PbCd2SSe2 (P-3m1) by PBE0@PBE => theoretical smallest valence-to-conduction band gap at the same k-point 2.071 eV